DFT results

- FeIrCu2 (space group P4mm): PBEsol+DMFT (remark: not the ground state) maximum long-time d-shell magnetic moment in the paramagnetic phase 1.943 μB, largest instantaneous d-electron local moment 2.468 μB, quasiparticle mass enhancement 1/Z 3.235